Task: estimate the r2SCAN+rVV10 result for C3H12Ga2N2Se7 (P2_1).
Answer: dNN(N–H) 1.03 angstrom, dNN(H–C) 1.09 angstrom, dNN(H–Se) 2.31 angstrom, smallest selenium–selenium separation d_min 2.35 angstrom and dNN(Ga–Se) 2.38 angstrom

Task: estimate the r2SCAN meta-GGA result for Ag4Au7Al (P-3m1).
Answer: dNN(Au–Al) 2.66 angstrom and dNN(Ag–Au) 2.88 angstrom

Task: estimate the r2SCAN+rVV10 result for Na2LiAgI4 (Pmn21).
Answer: dNN(Li–I) 2.74 angstrom, dNN(Ag–I) 2.84 angstrom and dNN(Na–I) 3.01 angstrom

Q: What does r2SCAN meta-GGA give for Y4AgSeS2 (P2/m)?
A: The dNN(Y–S) is 2.78 angstrom, the dNN(Y–Se) is 2.90 angstrom and the dNN(Ag–Y) is 2.91 angstrom.

Q: What does r2SCAN+rVV10 give for Pr7SiBr12 (R-3)?
A: The dNN(Pr–Si) is 2.81 angstrom and the dNN(Pr–Br) is 2.97 angstrom.

Task: estimate the r2SCAN+rVV10 result for Li2CaZrCl8 (P-1).
Answer: dNN(Li–Cl) 2.32 angstrom, dNN(Zr–Cl) 2.44 angstrom and dNN(Ca–Cl) 2.66 angstrom

Task: estimate the r2SCAN meta-GGA result for LuRuO4 (P2_1/c).
Answer: dNN(Ru–O) 1.88 angstrom and dNN(Lu–O) 2.16 angstrom

Q: What does r2SCAN+rVV10 give for C8H18BBr2NO2 (P-1)?
A: The dNN(C–H) is 1.08 angstrom, the dNN(C–O) is 1.22 angstrom, the dNN(C–N) is 1.49 angstrom, the dNN(B–N) is 1.60 angstrom and the dNN(B–Br) is 2.04 angstrom.

Q: What does r2SCAN meta-GGA give for Y2NiRh (Fm-3m)?
A: The dNN(Y–Ni) is 2.94 angstrom and the dNN(Y–Rh) is 2.94 angstrom.

Q: What does r2SCAN meta-GGA give for Ag5CuF8 (I-4)?
A: The dNN(Cu–F) is 1.91 angstrom and the dNN(Ag–F) is 2.16 angstrom.

Task: estimate the r2SCAN meta-GGA result for TiCoZnAl (F-43m).
Answer: dNN(Co–Al) 2.58 angstrom, dNN(Ti–Co) 2.58 angstrom and dNN(Ti–Zn) 2.58 angstrom

Q: What does r2SCAN+rVV10 give for Rb2ScUSe4 (P2/m)?
A: The dNN(Sc–Se) is 2.76 angstrom, the dNN(U–Se) is 2.92 angstrom and the dNN(Rb–Se) is 3.34 angstrom.

Q: What does r2SCAN meta-GGA give for La8Ag2In (C2/m)?
A: The dNN(La–Ag) is 3.16 angstrom and the dNN(La–In) is 3.32 angstrom.

Task: estimate the r2SCAN meta-GGA result for Rh3Pd2Pt4 (C2/m).
Answer: smallest platinum–platinum separation d_min 2.72 angstrom, smallest rhodium–rhodium separation d_min 2.72 angstrom, dNN(Pd–Pt) 2.73 angstrom and dNN(Rh–Pd) 2.74 angstrom

Q: What does r2SCAN meta-GGA give for La3Pd3Si (C2/m)?
A: The dNN(Pd–Si) is 2.42 angstrom, the smallest palladium–palladium separation d_min is 2.90 angstrom, the dNN(La–Pd) is 3.07 angstrom and the dNN(La–Si) is 3.10 angstrom.

Task: estimate the r2SCAN meta-GGA result for ZrVFe (Imma).
Answer: dNN(V–Fe) 2.55 angstrom and dNN(Zr–Fe) 2.95 angstrom

Q: What does r2SCAN meta-GGA give for MnNi6Ga5 (Cmmm)?
A: The dNN(Ni–Ga) is 2.46 angstrom and the dNN(Mn–Ni) is 2.53 angstrom.

Q: What does r2SCAN meta-GGA give for Ni8Ge2As (C2/m)?
A: The dNN(Ni–As) is 2.32 angstrom and the dNN(Ni–Ge) is 2.32 angstrom.

Q: What does r2SCAN meta-GGA give for La6C2O3N (C2/m)?
A: The dNN(La–N) is 2.62 angstrom, the dNN(La–C) is 2.63 angstrom and the dNN(La–O) is 2.64 angstrom.

Q: What does r2SCAN meta-GGA give for MnRu4Al3 (Pmmm)?
A: The dNN(Mn–Ru) is 2.56 angstrom and the dNN(Ru–Al) is 2.58 angstrom.

Task: estimate the r2SCAN meta-GGA result for Ba3Sn4Bi (I4/mcm).
Answer: smallest tin–tin separation d_min 2.99 angstrom and dNN(Ba–Bi) 3.37 angstrom

Task: estimate the r2SCAN+rVV10 result for RbMgAuS2 (Cmme).
Answer: dNN(Au–S) 2.32 angstrom, dNN(Mg–S) 2.48 angstrom and dNN(Rb–S) 3.36 angstrom

Task: estimate the r2SCAN meta-GGA result for BaHgPdF6 (C2).
Answer: dNN(Pd–F) 1.94 angstrom, dNN(Hg–F) 2.08 angstrom and dNN(Ba–F) 2.65 angstrom

Q: What does r2SCAN meta-GGA give for Sc2ZrZn5 (Amm2)?
A: The dNN(Sc–Zn) is 2.68 angstrom, the smallest zinc–zinc separation d_min is 2.69 angstrom and the dNN(Zr–Zn) is 2.82 angstrom.

Q: What does r2SCAN+rVV10 give for RbBeBr3 (C2/m)?
A: The dNN(Be–Br) is 2.14 angstrom and the dNN(Rb–Br) is 3.50 angstrom.

Task: estimate the r2SCAN+U result for KBaMnO4 (Pnma).
Answer: dNN(Mn–O) 1.69 angstrom, dNN(Ba–O) 2.69 angstrom and dNN(K–O) 2.78 angstrom

Q: What does r2SCAN+U give for Fr2NaFeF6 (Fm-3m)?
A: The dNN(Fe–F) is 1.97 angstrom, the dNN(Na–F) is 2.47 angstrom and the dNN(Fr–F) is 3.15 angstrom.

Q: What does r2SCAN+rVV10 give for P3BrCl14 (I4/m)?
A: The dNN(P–Cl) is 1.96 angstrom and the dNN(Br–Cl) is 3.40 angstrom.

Q: What does r2SCAN+rVV10 give for KSbS3 (P2_1)?
A: The smallest sulfur–sulfur separation d_min is 2.06 angstrom, the dNN(Sb–S) is 2.33 angstrom and the dNN(K–S) is 3.17 angstrom.

Task: estimate the r2SCAN meta-GGA result for LaMg2Au2Zn2 (R-3m).
Answer: dNN(Au–Zn) 2.61 angstrom, dNN(Mg–Au) 2.80 angstrom and dNN(La–Zn) 3.33 angstrom

Q: What does r2SCAN+rVV10 give for Pb2HgCl4 (C2/m)?
A: The dNN(Pb–Cl) is 2.78 angstrom and the dNN(Pb–Hg) is 3.29 angstrom.

Task: estimate the r2SCAN meta-GGA result for PbCd(SeO3)2 (R-3).
Answer: dNN(Se–O) 1.71 angstrom, dNN(Cd–O) 2.34 angstrom and dNN(Pb–O) 2.65 angstrom